r2SCAN meta-GGA run on La6Al7 (10-11) surface (R-3m), thickness t = 5.0 Å finished: work function = 2.67 eV
HISS run on Ba2Pt2In (100) surface (C2/c), thickness t = 10.1 Å finished: work function = 2.34 eV
rev-vdW-DF2 run on NbRh5, (100) film, ~8 Å thick, outermost Nb replaced by Ta finished: work function = 4.88 eV
HISS run on Pd2CuIn (11-20) surface (P3m1), thickness t = 5.8 Å (remark: doubtful) finished: work function = 4.38 eV
DFT (PBEsol) run on Cr8Rh (I4/mmm), (101) surface, 8.1 Å film finished: work function = 4.14 eV
DFT (PBEsol) run on Pt4Ni4Ga (110) surface (I4/mmm), thickness t = 11.1 Å finished: work function = 5.43 eV
r2SCAN meta-GGA run on WCr (001) surface (P4/nmm), thickness t = 12.0 Å finished: work function = 4.30 eV
HSE06 hybrid DFT run on diiron silicide (11-20) surface (P-3m1), thickness t = 5.8 Å (remark: doubtful) finished: work function = 4.53 eV
HSE06 hybrid DFT run on NbRuRhAl, (110) film, ~8 Å thick, outermost Al replaced by Ga finished: work function = 4.36 eV
DFT (PBEsol) run on Sc4SbTe3 (100) surface (I4/mmm), thickness t = 11.6 Å finished: work function = 3.65 eV
r2SCAN meta-GGA run on Sc2HfCu, (110) film, thickness t ≈ 9 Å (ordered-cell indices), Au substitution at the outermost Cu sites finished: work function = 3.42 eV
SOGGA run on CrPd8 (110) surface (I4/mmm), thickness t = 11.6 Å (remark: not the ground state) finished: work function = 5.00 eV
r2SCAN+SOC run on Au6Ag2Ge (110) surface (Cmmm), thickness t = 13.8 Å finished: work function = 4.92 eV
HSEsol run on NbRh (Pmma), (110) surface, 6.5 Å film finished: work function = 3.94 eV
HSE06 hybrid DFT run on MgLa2 (100) surface (Cmcm), thickness t = 5.7 Å finished: work function = 2.90 eV
HSE06 hybrid DFT run on Zr4AuAg (110) surface (P4/mmm), thickness t = 9.2 Å finished: work function = 3.82 eV
HSE06 hybrid DFT run on Mg2Pd3Sb, (11-20) film, about 9 Å thick (on the ordered crystal's own axes), with Li for the outermost Mg finished: work function = 4.28 eV
DFT (PBEsol) run on Bi2Sb2S3Te3, Zr dopant on a Bi site in a sheet, 1/4 substitution (remark: doubtful) finished: work function = 4.25 eV
HSE06 hybrid DFT run on Pt5Ni7 (001) surface (C2/m), thickness t = 5.5 Å (remark: doubtful: the cells may be in different spin or electronic states, so their differences needn't come from the stated change) finished: work function = 4.77 eV
HSE06 hybrid DFT run on delta′-dititanium nitride (101) surface (I41/amd), thickness t = 7.4 Å finished: work function = 2.70 eV
HSE06 hybrid DFT run on YSc4Pd5 (110) surface (P4/mmm), thickness t = 4.7 Å finished: work function = 3.22 eV
BEEF-vdW run on La3Ni3Ge2 (001) surface (Cmcm), thickness t = 7.9 Å finished: work function = 3.48 eV
DFT-LDA run on Sr5O4 (I4/m), (100) surface, 8.2 Å film (remark: doubtful) finished: work function = 2.03 eV
HSE06 hybrid DFT run on HfSn2S2Se4, As dopant on a S site in a sheet, 1/6 substitution (remark: doubtful: the k-mesh, or the interpolation on it, may be too coarse) finished: work function = 6.29 eV
HSE06 hybrid DFT run on LaPtGe3 (110) surface (P2/m), thickness t = 12.0 Å finished: work function = 3.71 eV
DFT (PBEsol) run on CuPSe (Pnma), (001) surface, 5.4 Å film finished: work function = 4.87 eV
BEEF-vdW run on CaNiGa4 (Pmma), (001) surface, 20.5 Å film finished: work function = 3.40 eV
optPBE-vdW run on CaLaNiCu (Amm2), (110) surface, 4.3 Å film finished: work function = 2.86 eV
DFT-LDA run on NbGa (001) surface (I41/amd), thickness t = 4.9 Å finished: work function = 4.03 eV
optB88-vdW run on molybdenum diarsenide (010) surface (Cmc21), thickness t = 11.7 Å finished: work function = 4.84 eV
OFR2 run on Ti4Al5 (110) surface (I4/mmm), thickness t = 18.3 Å finished: work function = 4.35 eV
r2SCAN+SOC run on Hf4TaN4 (001) surface (I4/m), thickness t = 9.1 Å finished: work function = 2.97 eV